First-principles data

clean InN (10$\bar{1}$0), neutral Sb atom on N's site, 1.61 nm² cell | rev-vdW-DF2//r2SCAN+rVV10 (remark: r2SCAN+rVV10 missed its lab check; includes a rearrangement of the surface) | energy change on moving the atom from the sixth layer to the third layer -0.60 eV